First-principles data

Ti₃MoC₃N (11-20) surface (space group R3m), slab thickness = 4.5 Å; r2SCAN+SOC; DOS within ~0.2 eV of EF: 0.406 states/eV per atom
lanthanum platinum phosphide La₃Pt₃P₂ (space group Cmcm), (001) slab, slab thickness = 7.7 Å; r²SCAN; DOS within ~0.2 eV of EF: 0.603 states/eV per atom
titanium rhodium nickel boride Ti₂Rh₄Ni₂B (space group I4/mmm), (101) slab, slab thickness = 8.8 Å; r2SCAN+rVV10; DOS within ~0.2 eV of EF: 0.931 states/eV per atom
intermetallic Nb₂Co₃Sn (10-10) surface (space group P6₃/mmc), slab thickness = 8.6 Å; LDA; DOS within ~0.2 eV of EF: 1.308 states/eV per atom
VNi2Ga (space group I4/mmm); HSE06; DOS within ~0.2 eV of EF: 0.443 states/eV per atom; mean magnitude of the group velocity on the Fermi surface: 4.075 10⁵ m/s
NiCu4Al2 (space group Cm), (010) surface, 8.9 Å film; GGA-PBEsol; DOS within ~0.2 eV of EF: 0.363 states/eV per atom
intermetallic Rh₃Sn₄ (10-11) surface (space group R-3m), slab thickness = 7.0 Å; GGA-PBEsol; DOS within ~0.2 eV of EF: 0.586 states/eV per atom
niobium molybdenum oxide NbMoO₄ (space group I-4m2); r²SCAN; DOS within ~0.2 eV of EF: 0.262 states/eV per atom
intermetallic Ru₄FeIr₄ (101) surface (space group I4/mmm), slab thickness = 10.2 Å; HSE06; DOS within ~0.2 eV of EF: 0.688 states/eV per atom; spin polarisation in the vicinity of the Fermi level: -4.61 %; maximum atom-resolved spin moment: 3.461 μB
Pd6ZnSi (space group I4/mmm), (100) surface, 8.1 Å film; r²SCAN; DOS within ~0.2 eV of EF: 0.533 states/eV per atom
SrPd4Si2 (space group P42/mnm), (001) surface, 9.4 Å film; HSE06 (remark: doubtful); DOS within ~0.2 eV of EF: 0.505 states/eV per atom
intermetallic Ta₄PtNi (101) surface (space group P4/mcc), slab thickness = 7.8 Å; GGA-PBEsol; DOS within ~0.2 eV of EF: 0.948 states/eV per atom
Ru4Ir (space group R-3m), (10-11) surface, 4.6 Å film; LDA; DOS within ~0.2 eV of EF: 1.262 states/eV per atom
intermetallic WRh (110) surface (space group P4/mmm), slab thickness = 11.6 Å; r²SCAN; DOS within ~0.2 eV of EF: 0.730 states/eV per atom
platinum silicide (110) surface (space group I4/mcm), slab thickness = 11.6 Å; r2SCAN+SOC; DOS within ~0.2 eV of EF: 0.220 states/eV per atom
intermetallic Mg₄Cu₂Zn (0001) surface (space group R-3m), slab thickness = 14.1 Å; GGA-PBEsol; DOS within ~0.2 eV of EF: 0.383 states/eV per atom
Sc₅Se₄S (110) surface (space group I4/m), slab thickness = 12.0 Å; WC; DOS within ~0.2 eV of EF: 0.509 states/eV per atom
Y3AuAl3Si2 (space group P-62m), (10-10) surface, 6.0 Å film; GGA-PBEsol; DOS within ~0.2 eV of EF: 0.302 states/eV per atom
intermetallic RuZn₃ (100) surface (space group I4/mmm), slab thickness = 9.3 Å; HSE06; DOS within ~0.2 eV of EF: 0.471 states/eV per atom
marcasite-type nickel diselenide (100) surface (space group Pnnm), slab thickness = 12.1 Å; HSE06; DOS within ~0.2 eV of EF: 0.513 states/eV per atom
intermetallic Fe₃Sn (111) surface (space group Pm-3m), slab thickness = 6.5 Å; LDA; DOS within ~0.2 eV of EF: 0.740 states/eV per atom; spin polarisation in the vicinity of the Fermi level: -47.02 %; maximum atom-resolved spin moment: 2.284 μB
barium copper oxide Ba₃Cu₂O₆ (space group I4/mmm), (101) slab, slab thickness = 3.8 Å; GGA-PBEsol; DOS within ~0.2 eV of EF: 0.875 states/eV per atom
intermetallic CaZr₄Zn₅ (101) surface (space group P4/mmm), slab thickness = 13.2 Å; AM05; DOS within ~0.2 eV of EF: 0.842 states/eV per atom
V2Rh3 (space group Immm), (001) surface, 6.9 Å film; r2SCAN+SOC; DOS within ~0.2 eV of EF: 1.271 states/eV per atom
zirconium tungsten germanide Zr₂WGe₂ (space group P4/mbm); r2SCAN+SOC; DOS within ~0.2 eV of EF: 0.247 states/eV per atom
YNiCu, (110) film, about 9 Å thick (on the ordered crystal's own axes); GGA-PBEsol; DOS within ~0.2 eV of EF: 0.618 states/eV per atom
intermetallic SrIrNiZn (11-20) surface (space group R3m), slab thickness = 8.4 Å; HSE06; DOS within ~0.2 eV of EF: 0.444 states/eV per atom
tantalum niobium silicide TaNb₄Si₃ (space group I4/mcm), (101) slab, slab thickness = 9.0 Å; r²SCAN; DOS within ~0.2 eV of EF: 0.560 states/eV per atom
intermetallic BaCa₂Sn (001) surface (space group Cmcm), slab thickness = 13.5 Å; HSE03+SOC; DOS within ~0.2 eV of EF: 0.846 states/eV per atom
lanthanum tin selenide La₄SnSe₃ (space group I4/mmm), (100) slab, slab thickness = 6.1 Å; GGA-PBEsol; DOS within ~0.2 eV of EF: 0.611 states/eV per atom
intermetallic TiCoAl₂, (11-20)-oriented slab, about 8 Å thick, orientation given in the ordered crystal's axes, with gallium in place of the outermost aluminum; GGA-PBEsol; DOS within ~0.2 eV of EF: 1.027 states/eV per atom; spin polarisation in the vicinity of the Fermi level: -15.86 %; maximum atom-resolved spin moment: 1.089 μB
scandium manganese germanide ScMnGe (space group P-62m), (10-10) slab, slab thickness = 5.6 Å; HSE06; DOS within ~0.2 eV of EF: 0.332 states/eV per atom; spin polarisation in the vicinity of the Fermi level: -5.54 %; maximum atom-resolved spin moment: 4.011 μB